DFT results

Task: estimate the r2SCAN result for tetragonal Ti3W2Al11 (P4mm, no. 99) (remark: doubtful: the average over energy may be far from the value at the Fermi level itself, and can even change the other way).
Answer: density of states within about 0.4 eV of the Fermi level 0.362 states/eV per atom

Q: What does PBEsol give for monoclinic PtPdF8 (C2, no. 5) (remark: doubtful: the k-points may have missed a band edge, or a crossing of bands)?
A: The electron effective mass is 3.63 m_e.

Q: What does PBEsol give for rhombohedral Li2CoMn3O8 (R3m, no. 160) (+1% biaxial strain in the (0001) plane, other dimensions held)?
A: The largest spin moment on one atom is 2.407 μB, the energy relative to the unstrained cell is 2.156 meV/atom and the mean in-plane stress, positive in tension is 3.702 GPa.

Task: estimate the PBE result for orthorhombic TiAlNb5Ru7 (Amm2, no. 38) (+2% uniaxial strain along [010]) (remark: doubtful: the average over energy may be far from the value at the Fermi level itself, and can even change the other way).
Answer: density of states within about 0.4 eV of the Fermi level 0.766 states/eV per atom

Q: What does PBEsol give for rhombohedral ordered YSc0.5Ga0.5N2 (R-3m, no. 166)?
A: The density is 5.903 g/cm³, the mean distance to the nearest neighbour is 2.276 Å, the lattice constant a is 3.290 Å, the lattice constant c is 31.38 Å and the mean distance from the Ga site to its 6 nearest neighbours is 2.222 Å.

Task: estimate the PBEsol result for monoclinic ordered Ge0.25Si0.75O2 (C2, no. 5).
Answer: lattice constant a 7.115 Å, lattice constant b 7.110 Å, lattice constant c 7.010 Å, density 2.668 g/cm³, mean distance to the nearest neighbour 1.633 Å and β of the conventional cell 90.26 °

Task: estimate the r2SCAN result for rhombohedral PdAl (R-3m, no. 166).
Answer: formation energy -0.73 eV/atom
Experimentally, PdAl (phase not stated) has a formation enthalpy of -185 kJ/mol.

Task: estimate the PBE0@PBE result for cubic potassium hexabromoplatinate(IV) (+3.6% shear strain between [110] and [001]).
Answer: calculated smallest direct gap 2.804 eV